Calculated properties

* triclinic Co2Ti3VP6O24 (P1): r2SCAN+U volume 12.2 Å³ per atom
* Ni12ZnAs3 (P4/mmm): r2SCAN volume 11.1 Å³ per atom